Simulation summary

Formula	Space group	System	Functional	Remark	Result
monoclinic MnPtNi4	P2/m	-	r²SCAN+SOC	-	magnetic moment per atom 1.2 μB per atom
orthorhombic MgO3	Aea2	-	PBEsol+D3(BJ)	-	theoretical energy band gap 2.7 eV
orthorhombic Ba2Ag3Al4Sn	C222	-	r2SCAN meta-GGA	-	DOS within ~0.4 eV of E_F 0.507 states/eV per atom
LaPd5Al2	I4/mmm	neutral La vacancy, 32-atom cell	r²SCAN+D3(BJ)-ATM+SOC	-	DOS within ~0.4 eV of E_F 0.330 states/eV per atom
K2HfH6	P-62m	-	DFT (PBEsol)	-	bulk modulus B 39 GPa
orthorhombic Cd3ZnTe4(110)	Pmc21	8.6 Å film	DFT (PBEsol)	-	theoretical minimum vertical band gap 1.547 eV
hexagonal Sc2Co3Si(10-10)	P63/mmc	4.3 Å film	HSE06 hybrid DFT	doubtful: it includes the strain energy of another functional's geometry	surface energy 1.2 J/m^2
orthorhombic Sb4SeTe5(100)	Imm2	8.7 Å film	PET-OMAD-S (machine-learned potential)	-	surface energy 0.3 J/m^2
NbIr	-	(001) film, about 10 Å thick, with Hf for the outermost Nb	rMS-RPBEl	-	vacuum work function 3.8 eV
orthorhombic Hf3Ni4Si4	Immm	neutral point defect V_Ni, 33-atom cell, from the pure elements	HSE06 hybrid DFT	doubtful: it includes the strain energy of another functional's geometry	E_form 2.2 eV
BaMnPtO6	P312	(11-20) surface, 10.2 Å film	DFT (PBEsol)	-	magnetic moment per atom 0.1 μB per atom
tetragonal NbNi14Zn	P4/mmm	neutral point defect V_Ni (site 2 of 5), 32-atom cell	r2SCAN meta-GGA	-	DOS within ~0.4 eV of E_F 0.921 states/eV per atom; spin polarization around the Fermi energy -63.84 %; net spin magnetization integrated over the cell 13.68 μB; largest on-site spin moment 0.982 μB
tetragonal Ta4Mn	I4/m	-	DFT (PBEsol)	-	c33 324.7 GPa; c44 65.84 GPa; VRH Poisson's ratio 0.366; speed of sound (longitudinal, polycrystalline) 4.402 km/s; transverse elastic wave velocity in the polycrystal 2.021 km/s; Debye temperature (elastic) 267.9 K
monoclinic Li2BaSiSSe3	Cm	point defect Cl_Se (site 1 of 2), 1 in 12	SOGGA	-	energy of substitution 0.6 eV
La2OSe2	Cmc21	(110) surface, 8.0 Å film	optPBE-vdW	-	IP 5.2 eV
trigonal Ba2NH	P-3m1	-	DFT (PBEsol)	-	a-axis lattice constant 3.859 Å; unit cell dimension c 6.771 Å; mass density 5.507 g/cm³; mean NN distance 2.749 Å; average distance from Ba to its 6 nearest neighbors 2.802 Å
tetragonal Sc3RuPt2(110)	P4/mmm	7.0 Å film	HSE06 hybrid DFT	doubtful: it includes the strain energy of another functional's geometry	surface energy 1.7 J/m^2
triclinic Pt2Au13	P-1	-	HSE06 hybrid DFT	-	DOS within ~0.4 eV of E_F 0.240 states/eV per atom
trigonal Sc3HfC2S2(11-20)	P3m1	5.1 Å film	HISS	doubtful: it includes the strain energy of another functional's geometry	surface energy 2.2 J/m^2
Ti3In	Pm-3n	neutral In-on-Ti antisite, 32-atom cell, Ti-rich	PET-MAD-S 1.6 (machine-learned potential)	-	E_form 0.8 eV
orthorhombic SnGa4O7	Pmn21	point defect Ge_Sn, 1 in 4	r2SCAN meta-GGA	-	a-axis lattice constant 12.90 Å; lattice parameter b 5.326 Å; unit cell dimension c 5.070 Å; average nearest-neighbor distance at the 3-coordinate dopant site 1.982 Å; ΔV/V (per-atom volumes) -0.303 %
molybdenite (MoS2)	P63/mmc	point defect Na_Mo, 1 in 18	vdW-DF2	doubtful: it includes the strain energy of another functional's geometry	energy of substitution 3.9 eV
monoclinic ZrO2	P21/c	Au substituting for Zr, 1 in 8	r2SCAN meta-GGA	-	net spin magnetization integrated over the cell 1 μB; largest on-site spin moment 0.353 μB
tetragonal MnGaGe	P4/nmm	point defect Cu_Ge, 1 in 8	HSE06 hybrid DFT	-	DOS within ~0.4 eV of E_F 0.315 states/eV per atom; spin polarization around the Fermi energy -26.71 %; largest on-site spin moment 3.532 μB
monoclinic PtNb2Se6	C2/m	neutral point defect V_Se (site 1 of 3), 27-atom cell, from the pure elements	r²SCAN+D3(BJ)	-	E_form 2.9 eV
RhPd2Cu9	P4/mmm	Zn substituting for Pd, 1 in 8	DFT (PBEsol)	-	DOS within ~0.4 eV of E_F 0.578 states/eV per atom
CoCl3	C2/m	-	rVV10	-	electron effective mass m* 1.81 mₑ
orthorhombic Fe3Al2B2(100)	Cmmm	4.3 Å film	HSE12	doubtful	vacuum work function 4.2 eV
ilmenite CdSnO3	-	point defect Gd_Cd, 1 in 8	DD-PBE0	doubtful	net spin magnetization integrated over the cell 7 μB; largest on-site spin moment 6.845 μB
tetragonal Ta3Pt4(110)	I4/mmm	11.9 Å film	HSE06 hybrid DFT	doubtful: it includes the strain energy of another functional's geometry	surface energy 2.1 J/m^2
orthorhombic TaWMo4	Cmmm	-	DFT (PBEsol)	without LO-TO splitting	highest Γ-point phonon frequency 279 cm^-1
tetragonal Nb6VPd	I4/mmm	point defect Cu_Pd, 1 in 4	HSE06 hybrid DFT	doubtful: it includes the strain energy of another functional's geometry	energy of substitution 1.3 eV